r2SCAN+D3(BJ)-ATM gives brookite TiO2 (-0.8% uniaxial strain along [001]) a calculated minimum direct band gap of 2.732 eV. In the lab, unstrained TiO2 (brookite, Pbca) shows a band gap of 3.0 eV.